DFT results

MgScAlO4 (space group Imma) by hybrid DFT (HSE06) (remark: doubtful: it includes the strain energy of another functional's geometry) → enthalpy of mixing ΔH_mix from the Fd-3m end members MgAl2O4 and MgSc2O4 53.88 meV per atom